Compound; Space group; Method; G-modulus [GPa]; E-modulus [GPa]
triclinic CdIn10GeTe12Se6; P1; r²SCAN+rVV10; 12; 31
triclinic Rb4Ag2H3I4F5; P1; r²SCAN+rVV10; 6; 16